First-principles data

chalcopyrite MgSiAs₂ was studied in HSE06, with r2SCAN's spin-orbit correction, where its calculated energy gap of the photodiode's absorbing layer equals 1.78 eV.
Hf5Al2C3 (R-3m) was studied in r2SCAN, for the best-conducting or the mean polarisation (remark: above a zero of ε1 at 1.65 eV that is too damped to count), where its Epl of the lowest plasmon mode (best-conducting or average polarization) equals 17.90 eV.
Within hybrid DFT (HSE06), Sr2SnS4 (Ama2) is found to have a formation energy from the elements of -1.54 eV/atom.
Within DFT (r2SCAN), NbWB (Cmcm) is found to have a width of the photon-energy range with indefinite permittivity of 0.00 eV, a CIELAB chroma of 5, a L* value of 78.2, an a* of -1, a CIELAB yellow-blue coordinate b* of 5 and a smallest eigenvalue of the plasma frequency tensor of 4.40 eV.